* BaSrHf2O6 in R3, +2.25% shear strain between [0001] and [11-20]: PET-OMAD-S (machine-learned potential) energy relative to the unstrained structure 1.177 meV atom⁻¹, shearing stress (τ) 1.075 GPa
* CaTi2O4-type magnesium aluminium oxide, uniaxial [001] strain of +0.5%: TM energy relative to the unstrained structure 0.210 meV atom⁻¹, σ_uniaxial (tensile > 0) 1.829 GPa
* triclinic RbAsCl3F in #1, (001)-plane biaxial strain: -3%: DFT-PBEsol energy relative to the unstrained structure 2.420 meV atom⁻¹, average in-plane stress (σxx + σyy)/2 (tensile > 0) -0.455 GPa
* tetragonal Cs2PtF4Cl2 in #139, uniaxial [001] strain of -2%: r²SCAN+SOC energy relative to the unstrained structure 0.587 meV atom⁻¹, σ_uniaxial (tensile > 0) -0.427 GPa